First-principles data

Crystal & Symmetry & Functional & Real part of the relative permittivity at 633 nm & Imaginary part of the dielectric function at 633 nm \\
\hline
hexagonal AgGa6Al2 intermetallic & P-6m2 & r²SCAN & -58 & 17 \\
tetragonal NbAgAu intermetallic & P4/nmm & r²SCAN & -7.0 & 23 \\
tetragonal MgPd3Au12 intermetallic & P4/mmm & r²SCAN & -8.0 & 11 \\
AlGeTe3 & Cmc21 & r2SCAN+rVV10 & 9.3 & 4.7 \\
orthorhombic Hf3RhSi3 (hafnium rhodium silicide) & Cmcm & r²SCAN & 2.8 & 17 \\
β-Mn-type Ag2Pd3S & - & r²SCAN & 4.7 & 12 \\
orthorhombic Ca5Pt2Ag2 intermetallic & Cmce & r²SCAN & -5.1 & 10 \\
LaRhPt4 & Cmmm & r²SCAN & -8.6 & 24 \\
trigonal Sc4Pt2Cu3 intermetallic & P-3m1 & r²SCAN & -7.6 & 13 \\
Nb4AuB2S & P-6m2 & r²SCAN & -1.1 & 14 \\
tetragonal Ni2CoSb (nickel cobalt antimonide) & P4/mmm & r²SCAN & 0.53 & 21 \\
tetragonal CaNbRu intermetallic & P4/nmm & r²SCAN & 4.7 & 19 \\
Ce2Sb & I4/mmm & r2SCAN+rVV10 & 2.9 & 13 \\
Ba2Mg6CuZn & Fm-3m & r²SCAN & -2.1 & 21 \\
rhombohedral HfVMn4 intermetallic & R3m & r²SCAN & 4.4 & 28 \\
tetragonal SmAgAs2 (samarium silver arsenide) & P4/nmm & r²SCAN & 4.4 & 13 \\
tetragonal Ba2Al2Sn5 intermetallic & P4/mmm & r²SCAN & -16 & 23 \\
tetragonal Zr2Cu2Ga intermetallic & P4/mbm & r²SCAN & 0.13 & 23 \\
monoclinic MgAg4In intermetallic & C2/m & r²SCAN & -13 & 10 \\
Zr8Sn4CN3 & P-3m1 & r²SCAN & 3.4 & 17 \\
tetragonal Fe5Pt4 intermetallic & I4/mmm & r²SCAN & -2.1 & 31 \\
trigonal InRh2Te3 (indium rhodium telluride) & P-3m1 & r²SCAN & 0.71 & 19 \\
orthorhombic Ti4NiN2 (titanium nickel nitride) & Cmcm & r²SCAN & 1.7 & 20 \\
monoclinic La8RhCu2 intermetallic & C2/m & r²SCAN & -9.7 & 23 \\